Computed values

formula & symmetry & system & functional & remark & average electron effective mass [m0] \\
\hline
Ga7P6As & Imm2 & -1% uniaxial strain parallel to [100] & DFT-PBE & doubtful & 0.09 \\